{"formula": "cubic ScZr3", "sg": "Pm-3m, no. 221", "case": "gap: HSE06, wavelength: 248, period: 100, width: 30, height: 150", "xc": "Meep, on PBEsol", "ER of the wire-grid polarizer (WGP) at 248 nm [dB]": 20.8, "TM transmittance of the wire-grid polarizer at 248 nm [%]": 52}
{"formula": "rhombohedral Sr8Sb10O27", "sg": "R-3, no. 148", "xc": "Meep, on r2SCAN with the gap of HSE06", "ER of the wire-grid polarizer (WGP) at 248 nm [dB]": 14.2, "TM transmittance of the wire-grid polarizer at 248 nm [%]": 55}
{"formula": "γ-TiCu", "sg": "P4/nmm, no. 129", "case": "gap: HSE06, wavelength: 248, period: 100, width: 30, height: 150", "xc": "Meep, on PBEsol", "ER of the wire-grid polarizer (WGP) at 248 nm [dB]": 29.1, "TM transmittance of the wire-grid polarizer at 248 nm [%]": 49}
{"formula": "orthorhombic Pr3Sb2Te", "sg": "Immm, no. 71", "xc": "Meep, on r2SCAN+rVV10", "ER of the wire-grid polarizer (WGP) at 248 nm [dB]": 33.5, "TM transmittance of the wire-grid polarizer at 248 nm [%]": 44}